trigonal NbTa₂Hf₃C₆ in #164, neutral Ta antisite on the Hf site (TaHf) (site 2 of 2), calculated in a cell of 36 atoms
functional: HSE12s
electronic density of states near the Fermi level (within about 0.4 eV): 0.230 states/eV per atom

Ti3Ga2N in P4132
functional: r2SCAN+SOC
formation energy per atom: -1.02 eV atom⁻¹

tetragonal Al₅IrFe₄ in #123
functional: DFT-PBEsol
average volume per atom: 11.9 Å^3/atom

orthorhombic ordered Si₀.₅Sn₀.₅ in #58, (100) facet, hydrogen-terminated film, 12.0 Å thick
functional: hybrid DFT (HSE06)
E_vac − E_CBM: 3.43 eV

triclinic GaIn₆PAs₆ in #1, neutral In vacancy (VIn) (site 4 of 6), calculated in a cell of 42 atoms
functional: hybrid DFT (HSE06)
remark: doubtful: a hybrid seldom loses a moment, so this one has probably kept a false state from its start
calculated HOMO-LUMO energy gap ΔEHL: 0.000 eV
total magnetic moment per cell: 0.000 μB
largest single-site spin moment (m_max): 0.507 μB

monoclinic ordered Mg₀.₅Hg₀.₅S in #8, (010) facet, slab thickness = 8.2 Å
functional: DFT (r2SCAN)
E_vac − E_CBM: 4.16 eV

tetragonal TiTa₂O₆ in #136
functional: r2SCAN+rVV10
calculated VBM–CBM gap: 0.00 eV

tetragonal Ga₂ZnCuLa in #119, Ni-for-Cu substitution (NiCu), 1 out of 5
functional: PET-OMat-S (machine-learned potential)
substitution energy: -0.10 eV

orthorhombic Mn₂SrSi₂ in #69
functional: optB86b-vdW
remark: doubtful: the result may owe much to the strain of another method's geometry
largest single-site spin moment (m_max): 2.953 μB

TiMoSe4 in Cm, sheet, 4 layers
functional: r2SCAN+D3(BJ)-ATM
cleavage energy: 0.35 J m⁻²

tetragonal Zn₄Pt₅W in #123
functional: DFT (r2SCAN)
a-axis length: 2.809 Å
unit-cell edge length c: 18.27 Å
theoretical density: 16.38 g/cm3
average distance from each atom to its closest neighbor: 2.689 Å
minimum distance between any two atoms: 2.665 Å

NiPS in Pca21, neutral Ni vacancy, 24-atom cell
functional: BLYP
electronic density of states near the Fermi level (within about 0.4 eV): 0.461 states/eV per atom

Hf₂CSe MAX phase
functional: hybrid DFT (HSE06)
electronic density of states near the Fermi level (within about 0.2 eV): 0.158 states/eV per atom

Ir6Zn5Ge in Cmmm, neutral Zn vacancy (site 2 of 3), 36-atom cell, from the pure elements
functional: DFT-PBEsol
defect formation enthalpy ΔHf: 2.98 eV

trigonal RhCsSe₂ in #164, neutral Cs vacancy (VCs), calculated in a cell of 36 atoms
functional: vdW-DF-cx
calculated maximum gap around the Fermi energy: 0.897 eV
calculated HOMO-LUMO energy gap ΔEHL: 0.000 eV

CrCo5As in P4/mmm
functional: DFT-PBEsol
electronic density of states near the Fermi level (within about 0.4 eV): 1.039 states/eV per atom
degree of spin polarisation around EF: -18.88 %
largest single-site spin moment (m_max): 0.704 μB

tetragonal ZnCuTi₄ in #123, (110) facet, slab thickness = 6.2 Å
functional: optPBE-vdW
calculated VBM–CBM gap: 0.00 eV

triclinic Sb₂SeTe₂ in #2, neutral Sb antisite on the Te site (SbTe) (site 1 of 3), calculated in a cell of 30 atoms
functional: r2SCAN+D3(BJ)
mean outward relaxation of the nearest neighbours around the defect: -0.095 Å
largest displacement of a host atom: 0.182 Å

cubic ordered CoAl₁.₅Ga₀.₅ in #224
functional: PET-OMat-S (machine-learned potential)
formation energy per atom: -0.27 eV atom⁻¹

monoclinic La₆CO₅ in #12, (010) facet, slab thickness = 16.4 Å
functional: WC
electronic density of states near the Fermi level (within about 0.2 eV): 0.505 states/eV per atom

monoclinic Co₃RhRu in #8
functional: r2SCAN+rVV10
electronic density of states near the Fermi level (within about 0.4 eV): 0.974 states/eV per atom
degree of spin polarisation around EF: -28.89 %
largest single-site spin moment (m_max): 2.069 μB

rhombohedral AlTi₃C in #166, Bi-for-Ti substitution (BiTi), 1 out of 21
functional: hybrid DFT (HSE06)
electronic density of states near the Fermi level (within about 0.4 eV): 0.491 states/eV per atom

CoPt2Ni3 in P-3m1, (10-10) surface, 4.6 Å film
functional: r2SCAN+rVV10
remark: doubtful: it includes the strain energy of another functional's geometry
surface energy: 2.38 J m⁻²

orthorhombic WTiSi in #62
functional: vdW-DF-cx
electronic density of states near the Fermi level (within about 0.4 eV): 0.483 states/eV per atom